Computed values

Q: What does GGA-PBEsol give for rhombohedral CaGaBSnO$_6$ (R3)?
A: The isotropic shear modulus μ (Hill approximation) is 46.59 GPa, the aggregate Young's modulus Y (VRH) is 122.1 GPa, the max. Γ phonon freq. (computed cell) is 1111 1/cm, the Poisson's ratio ν$_H$ in the Hill approximation is 0.310, the longitudinal sound speed in the polycrystalline material is 6.041 km s⁻¹ and the v$_t$ (polycrystal) is 3.170 km s⁻¹.

Q: What does r²SCAN+rVV10 give for a sheet of Mo4Se7S (R3m) (2 layers) (remark: doubtful)?
A: The electron affinity is 3.89 eV.

Task: estimate the v2-sregTM result for a sheet of Mo2SeTe3 (Cm) (3 layers).
Answer: effective mass of electrons 0.69 m_0

Task: estimate the GGA-PBEsol result for the (010) face of orthorhombic Ba$_2$CaF$_6$ (Immm) (8.9 Å film).
Answer: specific surface energy 1.27 J/m2

Task: estimate the optPBE-vdW result for the (001) face of orthorhombic FeCoNi (Pnma) (14.9 Å film) (remark: doubtful: it includes the strain energy of another functional's geometry).
Answer: specific surface energy 2.40 J/m2

Task: estimate the DFT-LDA result for Pt$_{Ir}$ in cubic IrSn$_2$ (Fm-3m) (1 in 8) (remark: doubtful: it includes the strain energy of another functional's geometry).
Answer: substitutional energy -0.76 eV

Task: estimate the HSE06 hybrid DFT result for the (11-20) face of rhombohedral Mg$_2$STe (R3m) (8.5 Å film).
Answer: avg. NN distance r$_{NN}$ 2.484 angstrom, height difference between the highest and lowest nuclei in the film 7.362 angstrom and min. internuclear distance 2.366 angstrom

Task: estimate the vdW-DF-C09 result for the (100) face of orthorhombic KAu$_3$Sn$_3$ (Pmmn) (11.6 Å film) (remark: doubtful: it includes the strain energy of another functional's geometry).
Answer: specific surface energy 0.79 J/m2

Task: estimate the r²SCAN+SOC result for TaCo (Cmcm).
Answer: near-Fermi-level density of states (DOS, window half-width ≈ 0.4 eV) 1.036 states/eV per atom

Q: What does DFT-LDA give for monoclinic ZrSi$_2$ (zirconium disilicide) (P2$_1$/m)?
A: The near-Fermi-level density of states (DOS, window half-width ≈ 0.4 eV) is 0.295 states/eV per atom.

Q: What does DFT-LDA give for an atomically thin sheet of rhombohedral SbSeCl (R-3m) (3 layers) (remark: doubtful)?
A: The electron affinity is 5.67 eV.

Q: What does OFR2 give for Vac$_{Ru}^{0}$ (4-fold site) in tetragonal Nb$_3$Ru$_5$B$_2$ (P4/mbm) (40-atom cell)?
A: The near-Fermi-level density of states (DOS, window half-width ≈ 0.4 eV) is 0.325 states/eV per atom.

Task: estimate the DFT-LDA result for a slab model of the (001) surface of Fe$_3$Pt$_2$ (about 9 Å thick ({100} on the underlying cubic axes), with Ru for the outermost Fe).
Answer: electron work function 5.59 eV

Task: estimate the r2SCAN meta-GGA result for tetragonal Fe$_3$Co$_2$Pt$_7$Ni$_2$ (P4/mmm).
Answer: enthalpy of formation -0.22 eV/atom

Q: What does r2SCAN meta-GGA give for Vac$_{Zn}^{0}$ (site 2 of 2) in tetragonal NbPt$_{12}$Zn$_3$ (P4/mmm) (32-atom cell)?
A: The near-Fermi-level density of states (DOS, window half-width ≈ 0.4 eV) is 0.688 states/eV per atom.

Task: estimate the r²SCAN+D3(BJ)-ATM result for the (101) face of tetragonal Pd$_4$Ag$_3$ (I4/mmm) (8.3 Å film) (remark: doubtful: it includes the strain energy of another functional's geometry).
Answer: specific surface energy 1.71 J/m2